Computed values

With DFT-PBEsol, we obtain for Mg4Sc3Ag [Im-3m, No. 229] a B_0 of 53 GPa.

With PET-MAD-S 1.6 (machine-learned potential), we obtain for Ag4Al3 [Immm, No. 71] (biaxially strained by -1% in the (001) plane) a volume of 16 Å3/atom.